We ran PBE+D3(BJ) on trigonal Te (space group P3121, No. 152) (uniaxial strain ∥ [11-20]: +2%) and found that its lowest optical phonon at the zone centre (negative if imaginary) is 79.98 cm⁻¹.
When Fe2HfO6Pb (space group R32, No. 155) is calculated with PET-OMat-S (machine-learned potential) (remark: not the ground state), the lowest optical phonon at the zone centre (negative if imaginary) is -234.9 cm⁻¹.
We ran PET-OMAD-S (machine-learned potential) on Ti (space group P6/mmm, No. 191) (+2% biaxial strain parallel to (10-10)) and found that its lowest optical phonon at the zone centre (negative if imaginary) is 95.41 cm⁻¹.
When CaLiP (space group P-62m, No. 189) is calculated with PBEsol, the lowest optical phonon at the zone centre (negative if imaginary) is 150.0 cm⁻¹.
We ran PBE on ordered AlP0.75As0.25 (space group Cm, No. 8) (+1.2% biaxial strain parallel to (001)) and found that its lowest optical phonon at the zone centre (negative if imaginary) is 94.47 cm⁻¹, its mean electronic relative permittivity is 8.522 and its long-wavelength refractive index (mean over directions) is 2.919.
When Al3P2Sb (space group P3m1, No. 156) is calculated with PET-OMat-S (machine-learned potential), the lowest optical phonon at the zone centre (negative if imaginary) is 57.95 cm⁻¹.
We ran PET-OMAD-S (machine-learned potential) on AsSb3 (space group R-3m, No. 166) (under biaxial strain of +3% in the (0001) plane, other dimensions fixed) and found that its lowest optical phonon at the zone centre (negative if imaginary) is 54.01 cm⁻¹.
We ran MACE-MPA-0 (machine-learned potential) on N2P2Sn3 (space group Pm, No. 6) and found that its lowest optical phonon at the zone centre (negative if imaginary) is -34.27 cm⁻¹.
We ran RPBE on Ge5Si (space group Imm2, No. 44) (uniaxial strain ∥ [100]: -3%) and found that its lowest optical phonon at the zone centre (negative if imaginary) is 76.34 cm⁻¹.
We ran LDA on Al2SbBi (space group R3m) and found that its lowest optical phonon at the zone centre (negative if imaginary) is 38.76 cm⁻¹.
When CuO (space group P42/mmc, No. 131) (uniaxial strain ∥ [110]: -1%) is calculated with AM05, the lowest optical phonon at the zone centre (negative if imaginary) is 163.6 cm⁻¹.
We ran PET-OMat-S (machine-learned potential) on Y4Se3 (space group R-3m) and found that its lowest optical phonon at the zone centre (negative if imaginary) is 64.42 cm⁻¹.
We ran MACE-MPA-0 (machine-learned potential) on PtPdIr2Si4 (space group Pm) and found that its lowest optical phonon at the zone centre (negative if imaginary) is 61.86 cm⁻¹.
We ran PET-OMat-S (machine-learned potential) on Co2PdRuSi8 (space group R3m, No. 160) and found that its lowest optical phonon at the zone centre (negative if imaginary) is 60.33 cm⁻¹.
We ran PBE on InN4ScY2 (space group I-4m2, No. 119) and found that its lowest optical phonon at the zone centre (negative if imaginary) is -60.42 cm⁻¹.
We ran MACE-MPA-0 (machine-learned potential) on CaO2Zn (space group R3m, No. 160) and found that its lowest optical phonon at the zone centre (negative if imaginary) is 91.41 cm⁻¹.
When Mg2O3Zn (space group P-3m1, No. 164) (-1.5% [0001] uniaxial strain, lateral dimensions fixed) is calculated with r2SCAN, the lowest optical phonon at the zone centre (negative if imaginary) is 150.7 cm⁻¹, the mean electronic relative permittivity is 3.440, the long-wavelength refractive index (mean over directions) is 1.855 and the birefringence (extraordinary less ordinary index) is -0.024.
We ran PBE on ordered Ta0.5Nb0.5C (space group P-6m2, No. 187) and found that its lowest optical phonon at the zone centre (negative if imaginary) is 206.6 cm⁻¹.
When ordered Zr0.5Ti0.5S2 (space group P-3m1, No. 164) (-1.2% biaxial strain parallel to (0001)) is calculated with PBE+D3(BJ), the lowest optical phonon at the zone centre (negative if imaginary) is 40.84 cm⁻¹.
We ran PET-OMat-S (machine-learned potential) on As2Ba3Hg3P (space group P-6, No. 174) and found that its lowest optical phonon at the zone centre (negative if imaginary) is -75.70 cm⁻¹.
We ran PET-OMat-S (machine-learned potential) on Ag2NiSn (space group Pm, No. 6) and found that its lowest optical phonon at the zone centre (negative if imaginary) is 43.35 cm⁻¹.
When 2H-I2Pb (-0.75% biaxial strain parallel to (0001)) is calculated with PBE+D3(BJ), the lowest optical phonon at the zone centre (negative if imaginary) is 62.81 cm⁻¹, the mean electronic relative permittivity is 6.299 and the long-wavelength refractive index (mean over directions) is 2.510. In experiments on unstrained I2Pb (P-3m1), the electronic permittivity is 6.1 (in the basal plane, infrared reflectivity) and the refractive index is 2.7.
We ran PBEsol on HfN2V (space group P-6m2, No. 187) (+1.2% biaxial strain parallel to (0001)) and found that its lowest optical phonon at the zone centre (negative if imaginary) is 149.4 cm⁻¹.
When O2Zr (space group P42/nmc, No. 137) is calculated with CHGNet 0.3.0 (machine-learned potential), the lowest optical phonon at the zone centre (negative if imaginary) is -86.84 cm⁻¹.
When ordered Sn0.5Si0.5O2 (space group I-4, No. 82) is calculated with PBE, the lowest optical phonon at the zone centre (negative if imaginary) is 120.4 cm⁻¹.
We ran MACE-MPA-0 (machine-learned potential) on Bi4IKO6 (space group P6/mmm, No. 191) and found that its lowest optical phonon at the zone centre (negative if imaginary) is -78.32 cm⁻¹.
We ran SevenNet-l3i5 (machine-learned potential) on CdGeO6Ti2 (space group R3, No. 146) (at the lattice parameters of MgGeTi2O6) and found that its lowest optical phonon at the zone centre (negative if imaginary) is 97.76 cm⁻¹.
We ran r2SCAN on Al3Hg (space group P-6m2, No. 187) and found that its lowest optical phonon at the zone centre (negative if imaginary) is 34.87 cm⁻¹.
When Au7V (space group Fm-3m, No. 225) is calculated with PET-OMat-S (machine-learned potential), the lowest optical phonon at the zone centre (negative if imaginary) is 43.91 cm⁻¹.
When ordered Cd0.5Zn0.5Se (space group R3m, No. 160) is calculated with PBEsol+D3, the lowest optical phonon at the zone centre (negative if imaginary) is 35.95 cm⁻¹.
When InAlPSb (space group P3m1) (+0.75% biaxial strain in the (11-20) plane) is calculated with PBEsol, the lowest optical phonon at the zone centre (negative if imaginary) is 46.15 cm⁻¹.
We ran r2SCAN on HfO6SnSr2 (space group Fm-3m, No. 225) and found that its lowest optical phonon at the zone centre (negative if imaginary) is -159.1 cm⁻¹.